{"compound": "tetragonal W2SeO5", "space_group": "I4/mmm, no. 139", "method": "DFT (PBEsol)", "electronic density of states near the Fermi level (within about 0.4 eV) [states/eV per atom]": 0.410, "Voigt–Reuss–Hill shear modulus [GPa]": 88.61, "Hill Young's modulus EH [GPa]": 231.6, "max. Γ phonon freq. (computed cell) [cm^-1]": 884.5, "Poisson's ratio νH in the Hill approximation": 0.307, "longitudinal sound speed in the polycrystalline material [km s⁻¹]": 6.740}
{"compound": "Hf2ZrIr6Pt3", "space_group": "C2/m", "system": "+0.75% biaxial strain in the (001) plane", "method": "r2SCAN meta-GGA", "electronic density of states near the Fermi level (within about 0.4 eV) [states/eV per atom]": 0.484, "energy difference ΔE with respect to the unstrained lattice [meV atom⁻¹]": 3.306, "average of the two in-plane principal stresses (tension taken as positive) [GPa]": 4.452}
{"compound": "trigonal Hf3TaAl2", "space_group": "P-3m1, no. 164", "method": "HSEsol", "electronic density of states near the Fermi level (within about 0.4 eV) [states/eV per atom]": 0.625}
{"compound": "rhombohedral ditungsten trioxide", "space_group": "R-3c, no. 167", "method": "vdW-DF2", "electronic density of states near the Fermi level (within about 0.4 eV) [states/eV per atom]": 0.114}
{"compound": "AlB2-type hafnium diboride", "method": "DFT-LDA", "electronic density of states near the Fermi level (within about 0.4 eV) [states/eV per atom]": 0.098}
{"compound": "monoclinic WNiPd3", "space_group": "Cm, no. 8", "method": "DFT (PBEsol)", "electronic density of states near the Fermi level (within about 0.4 eV) [states/eV per atom]": 0.794, "Voigt–Reuss–Hill shear modulus [GPa]": 92.18, "Hill Young's modulus EH [GPa]": 245.7, "max. Γ phonon freq. (computed cell) [cm^-1]": 236.5, "WPd4–WNi4 mixing energy (I4/m endmembers as reference) [meV atom⁻¹]": 36.91, "Poisson's ratio νH in the Hill approximation": 0.333}
{"compound": "orthorhombic Y2Ag4GaSi3", "space_group": "Amm2, no. 38", "method": "DFT-LDA", "electronic density of states near the Fermi level (within about 0.4 eV) [states/eV per atom]": 0.272}
{"compound": "tetragonal TiCrRu2Ir4", "space_group": "P4/mmm, no. 123", "method": "DFT-LDA", "electronic density of states near the Fermi level (within about 0.4 eV) [states/eV per atom]": 0.861}
{"compound": "Ti7MnGe4", "space_group": "C2/m", "method": "DFT (PBEsol)", "electronic density of states near the Fermi level (within about 0.4 eV) [states/eV per atom]": 0.726, "Voigt–Reuss–Hill shear modulus [GPa]": 73.13, "Hill Young's modulus EH [GPa]": 188.4, "max. Γ phonon freq. (computed cell) [cm^-1]": 364.2, "Poisson's ratio νH in the Hill approximation": 0.288, "longitudinal sound speed in the polycrystalline material [km s⁻¹]": 6.279}
{"compound": "orthorhombic CuSb2", "space_group": "Pnnm, no. 58", "method": "r2SCAN meta-GGA", "electronic density of states near the Fermi level (within about 0.4 eV) [states/eV per atom]": 0.451}
{"compound": "orthorhombic YCoRuP2", "space_group": "F222, no. 22", "method": "r2SCAN meta-GGA", "electronic density of states near the Fermi level (within about 0.4 eV) [states/eV per atom]": 0.471, "max. Γ phonon freq. (computed cell) [cm^-1]": 439.1, "YCo2P2–YRu2P2 mixing energy (I4/mmm endmembers as reference) [meV atom⁻¹]": 60.57}
{"compound": "tetragonal Ba2Sr2InGa3Al4", "space_group": "I4mm, no. 107", "method": "optB86b-vdW", "electronic density of states near the Fermi level (within about 0.4 eV) [states/eV per atom]": 0.378}